[DFT-PBE] Mg2Cu5 (I4/mmm): lattice constant a = 3.068 Å, length of lattice vector c = 20.89 Å, density = 6.187 g/cm3, mean NN distance = 2.604 Å, minimum first-shell coordination distance d_min of Mg = 2.715 Å, longest Mg–X distance (X = first-shell neighbor) = 3.289 Å